formula, space group, case, method, result
GST124 (GeSb2Te4), R-3m, -, PBEsol, mean atomic volume 28.9 Å^3/atom
NbMoS4, -, sheet, optB86b-vdW, DOS within ~0.2 eV of EF 0.489 states/eV per atom